First-principles data

HfTiMo (#74) was studied in r2SCAN, where its energy above competing phases equals 27 meV/atom and its states at Fermi level equals 1.33 per eV per atom.
TaO₂Br (#63) was studied in r2SCAN+rVV10, where its energy above competing phases equals -15 meV/atom.
Within r2SCAN+rVV10, GeBr2 (P-3) is found to have an energy above competing phases of 8 meV/atom.
Within r2SCAN, K3Li2Au (P4/nmm) is found to have an energy above competing phases of 63 meV/atom and a states at Fermi level of 0.52 per eV per atom.
Na2HgSe2 (Ibam) was studied in r2SCAN+rVV10, where its energy above competing phases equals 47 meV/atom.
ThTe (P-6m2) was studied in r2SCAN, where its energy above competing phases equals -53 meV/atom and its states at Fermi level equals 0.31 per eV per atom.
RaAc₂Sn₂GeO₁₀ (#123) was studied in HSE06, where its energy above competing phases equals 87 meV/atom.
Tc₅ZnGa₃Si₆ (#1) was studied in r2SCAN, where its energy above competing phases equals 21 meV/atom.
Within rev-vdW-DF2, In₂(NO₂)Cl₅ (#38) is found to have an energy above competing phases of 77 meV/atom.
Within r2SCAN+rVV10, HgAl2Te4 (P-42m) is found to have an energy above competing phases of 16 meV/atom.
Within r2SCAN+rVV10, Hg₃In₂Se₅I₂ (#1) is found to have an energy above competing phases of 24 meV/atom.
Ac₂Hg₂InGa₅ (#115) was studied in r2SCAN, where its energy above competing phases equals 10 meV/atom and its cohesive energy equals 2.96 eV/atom.
YBi₂O₃Cl₃ (#12) was studied in r2SCAN+D4, where its energy above competing phases equals 6 meV/atom.
Within r2SCAN, Rb₂Ti₃O₇ (#12) is found to have an energy above competing phases of 60 meV/atom.
Within r2SCAN, K2UTiO6 (C2/m) is found to have an energy above competing phases of 12 meV/atom.
TaWSe₂S₂ (#187) was studied in r2SCAN, where its energy above competing phases equals 18 meV/atom and its states at Fermi level equals 0.45 per eV per atom.